GGA-PBE gives Mo9 P1 [No. 83] a density of 9.69 g/cm³, a cohesive energy of 6.04 eV/atom and a states at Fermi level of 0.73 per eV per atom.

r²SCAN gives Mg1 Pt2 Ra1 [No. 140] a net moment of 0.00 μB per atom.

r²SCAN gives ThFe2B2 [I4/mmm] a volume of 13.0 Å³ per atom.

r²SCAN predicts that BaP2N4 [P6322] has a bulk modulus of 158 GPa.

r2SCANh gives Al1 Be1 S4 Sc1 [No. 62] a calculated least direct gap of 2.56 eV and a density of 2.55 g/cm³.

GGA-PBE gives La1 Pt2 Sn1 [No. 194] a density of 11.99 g/cm³, an energy above competing phases of 40 meV/atom, a cohesive energy of 5.55 eV/atom and a states at Fermi level of 0.54 per eV per atom.

r2SCAN+U predicts that O6 Pb2 Re1 Ti1 [No. 12] has a calculated least direct gap of 0.72 eV.

r²SCAN predicts that B1 Cs1 O2 [No. 167] has a density of 3.86 g/cm³, an energy above competing phases of -54 meV/atom and a cohesive energy of 5.57 eV/atom. In the lab, B1 Cs1 O2 (cubic) shows a density of 3.7 g/cm³ (approximate).